* intermetallic PdAu2Ga [Fmmm]: HSE06 hybrid DFT bulk modulus 138 GPa
* TiTaAl2 [Cmmm]: GGA-PBEsol bulk modulus 144 GPa